Simulation summary

TiN(111), with a full layer of O in the places of the next N, and H on one O in three versus methylated amorphous SiO2 (a model of SiOCH), with 2.8 Si-CH3 and 1.4 OH per nm², initial uptake of bis(ethylcyclopentadienyl)ruthenium after the inhibitor bis(dimethylamino)dimethylsilane (100 Pa; a full layer wherever it stays), precursor gas at 10 Pa / transition-state theory on optB88-vdW//r²SCAN+rVV10 (no better than guessing on published processes) (remark: r2SCAN+rVV10 missed its lab check on sticking probabilities; first steps on ideal surfaces, not a film's selectivity; one patch of a glass that a learned potential made; the limits are for a further step that takes 1 s or no time; the slab may have a lower form; this approach missed its lab check on selectivity; uptake on SiOCH may be too high; uptake on oxidised TiN is rough) / lower bound on log₁₀(r_TiN,ox/r_SiOCH) for oxidized TiN at 150 °C 11.2 / upper limit of log10 of the uptake rate on oxidized TiN over that on SiOCH at 150 °C 23.4